DFT results

crystal; symmetry; method; computed band gap [eV]; experimental value
zinc-blende AlP; F-43m; LC-ωPBE; 6.8; band gap = 2.45 eV (300 K)